Computed values

* Ga5AlAs6 [R3]: GGA-PBEsol lattice parameter a 6.918 Å, lattice parameter c 19.75 Å
* WMo2ReSe8 [Imm2]: r2SCAN+D3(BJ) lattice parameter a 3.282 Å, cell length b 26.07 Å, lattice parameter c 5.725 Å
* BaPd2PAs [Cm]: GGA-PBEsol lattice parameter a 6.033 Å, cell length b 6.051 Å, lattice parameter c 5.685 Å, density 7.298 g/cc, average nearest-neighbor distance 2.627 Å, average distance from As to its 5 nearest neighbors 2.573 Å
* MgCd2Zn3O6 [C2]: GGA-PBE lattice parameter a 10.67 Å, cell length b 4.787 Å, lattice parameter c 6.759 Å, density 5.482 g/cc, average nearest-neighbor distance 2.032 Å, lattice angle β of the conventional cell 108.2 degrees
* GeC5Si2 [Cm]: r²SCAN lattice parameter a 9.864 Å, cell length b 2.990 Å, lattice parameter c 5.222 Å, density 4.128 g/cc, average nearest-neighbor distance 1.745 Å, lattice angle β of the conventional cell 99.39 degrees
* SnPt2Se6 [C2/m]: PBE+D3(BJ) lattice parameter a 12.23 Å, cell length b 3.816 Å, lattice parameter c 8.347 Å, density 8.418 g/cc, average nearest-neighbor distance 2.545 Å, lattice angle β of the conventional cell 95.63 degrees
* Li3OCl (lithium oxychloride) [Pm-3m], substitutional F on the O site, 1 in every 8 substituted: r²SCAN lattice parameter a 3.874 Å, doped-site bond distance d_avg, averaged over the 6 nearest neighbours 2.040 Å, relative change in mean atomic volume 2.783 %
* CuPt-ordered GaAlAs2, substitutional Cd on the Al site, 1 in every 7 substituted: GGA-PBE lattice parameter a 4.068 Å, lattice parameter c 20.05 Å, doped-site bond distance d_avg, averaged over the 4 nearest neighbours 2.620 Å, relative change in mean atomic volume 1.489 %
* In2GaSe3 [P1]: r2SCAN+D3(BJ) lattice parameter a 6.809 Å, cell length b 6.810 Å, lattice parameter c 8.618 Å, density 5.333 g/cc, average nearest-neighbor distance 2.511 Å, avg. interlayer spacing 8.315 Å
* HfTiO4 (hafnium titanate) [I-4m2]: GGA-PBE lattice parameter a 3.911 Å, lattice parameter c 10.15 Å, density 6.213 g/cc, average nearest-neighbor distance 1.997 Å, average distance from Hf to its 6 nearest neighbors 2.071 Å; vs lab value: HfTiO4 (Pbcn): density = 7.21 g/cm³
* TiMoS2Se2 [P3m1]: r2SCAN+D3(BJ) lattice parameter a 3.314 Å, lattice parameter c 12.48 Å
* MoSeTe [P-6m2]: rev-vdW-DF2 lattice parameter a 3.416 Å, lattice parameter c 13.54 Å
* HgZnSTe [P3m1], substitutional Ag on the Hg site (next to 4 S), 1 in every 8 substituted: GGA-PBEsol lattice parameter a 4.202 Å, lattice parameter c 13.79 Å, doped-site bond distance d_avg, averaged over the 4 nearest neighbours 2.495 Å, relative change in mean atomic volume -1.145 %
* ZrPtGe [F-43m], substitutional Ir on the Pt site, 1 in every 8 substituted: GGA-PBEsol lattice parameter a 6.134 Å, doped-site bond distance d_avg, averaged over the 8 nearest neighbours 2.632 Å, relative change in mean atomic volume 0.048 %
* KCu4Se3 [P4/mmm]: r²SCAN lattice parameter a 3.975 Å, lattice parameter c 9.847 Å; vs lab value: a = 4.019, c = 9.72 Å
* SnGe3Si3 [Imm2]: GGA-PBE lattice parameter a 4.065 Å, cell length b 4.069 Å, lattice parameter c 40.30 Å